Simulation summary

Na23Sb7S31 (C2) | r²SCAN | shear modulus 8 GPa | elastic modulus (E) 21 GPa
Nb13TlO33 (Pmmm) | r²SCAN | shear modulus 35 GPa | elastic modulus (E) 90 GPa
Cd2SnSF4 (R-3m) | r²SCAN | shear modulus 27 GPa | elastic modulus (E) 74 GPa
Cr4Gd4SiO20 (I4_1/a) | r²SCAN | shear modulus 47 GPa | elastic modulus (E) 124 GPa